Calculations on trigonal BeCd2S2Se (No. 156) with GGA-PBE yield a frequency of the lowest Γ-point optical mode (negative values denote imaginary frequencies) of 32.44 cm-1.
With GGA-PBEsol, we obtain for cubic Cd4TeS3 (No. 215) a frequency of the lowest Γ-point optical mode (negative values denote imaginary frequencies) of 46.19 cm-1.
Calculations on cubic Sn5C3 (No. 215) with GGA-PBEsol yield a frequency of the lowest Γ-point optical mode (negative values denote imaginary frequencies) of 69.97 cm-1.
With GGA-PBEsol, we obtain for rhombohedral Cd2SeTe (No. 160) a frequency of the lowest Γ-point optical mode (negative values denote imaginary frequencies) of 30.44 cm-1.
Calculations on In2Ga3P5 (R3m) (at 2 GPa) with GGA-PBEsol yield a frequency of the lowest Γ-point optical mode (negative values denote imaginary frequencies) of 41.08 cm-1.
Calculations on trigonal PdCo2 (No. 164) with MACE-MPA-0 (machine-learned potential) yield a frequency of the lowest Γ-point optical mode (negative values denote imaginary frequencies) of 96.25 cm-1.
With PET-MAD-S 1.6 (machine-learned potential), we obtain for rhombohedral Hf3Y2C4P (No. 160) a frequency of the lowest Γ-point optical mode (negative values denote imaginary frequencies) of 66.13 cm-1.
With GGA-PBEsol, we obtain for monoclinic Be2Na2O3 (No. 14) (strained +3.38% in shear between [001] and [010]) a frequency of the lowest Γ-point optical mode (negative values denote imaginary frequencies) of 99.57 cm-1.
Calculations on a nanosheet of tungsten disulphide (in-plane εxx = εyy = +1.5%) with SCAN yield a frequency of the lowest Γ-point optical mode (negative values denote imaginary frequencies) of 300.3 cm-1.
With PET-OMat-S (machine-learned potential), we obtain for Ba2TiSnO6 (Fm-3m) (at 2 GPa) a frequency of the lowest Γ-point optical mode (negative values denote imaginary frequencies) of 120.6 cm-1.
Calculations on RbLiNb2O6 (R3) with MACE-MPA-0 (machine-learned potential) yield a frequency of the lowest Γ-point optical mode (negative values denote imaginary frequencies) of 68.32 cm-1.
Calculations on hexagonal AgNiLa (No. 189) with GGA-PBE yield a frequency of the lowest Γ-point optical mode (negative values denote imaginary frequencies) of 77.42 cm-1.
Calculations on tetragonal Pd2YSi2 (No. 139) with GGA-PBE yield a frequency of the lowest Γ-point optical mode (negative values denote imaginary frequencies) of 103.1 cm-1.
With GGA-PBEsol, we obtain for PtNi3Ga4 (Cmmm) a frequency of the lowest Γ-point optical mode (negative values denote imaginary frequencies) of 65.48 cm-1.
Calculations on KVSe2 (C2/c) with MACE-MPA-0 (machine-learned potential) (remark: doubtful: it relaxed to a cell whose proportions differ from the given one's by over 8%) yield a frequency of the lowest Γ-point optical mode (negative values denote imaginary frequencies) of 33.99 cm-1.
Calculations on orthorhombic Al2GaN2As (No. 44) with PET-OMat-S (machine-learned potential) yield a frequency of the lowest Γ-point optical mode (negative values denote imaginary frequencies) of 137.8 cm-1.